DFT results

At the rev-vdW-DF2 level, solid Fe(C11H19Si)2 (C11H19Si has SMILES CC1(C)C=C[C-]([Si](C)(C)C)C=C1) (molecular solid, P21/c, 8 f.u. per primitive cell) shows a crystal density of 1.217 g/cm^3 and a lattice repeat distance along the unique axis of 11.256 angstrom. At the GGA-PBEsol level, Ni randomly substituted for Rh in Rh-Al compound RhAl (Pm-3m, No. 221) (c = 11.8/100 per lattice site, or 24% relative to Rh sites only) shows a theoretical density of 7.70 g/cm^3 and a volume dilatation referred to a perfect lattice of as many sites (uncertain by no less than 0.5 percentage points) of -1.8 %.